Simulation summary

| crystal | system | method | remark | segregation energy from interstitial solution in bulk aluminum to the energetically most favourable site (negative if bound) [eV] |
|---|---|---|---|---|
| O at the Σ5 (210)[001] symmetric tilt grain boundary in fcc Al | one solute atom per 0.89 nm² | DFT (PBEsol) | the same calculation in r2SCAN missed its lab check | -0.12 |